Computed values

Crystal, Space group, Functional, Calculated minimum direct band gap [eV]
CaSeF, C2/m, PBEsol+D3, 2.530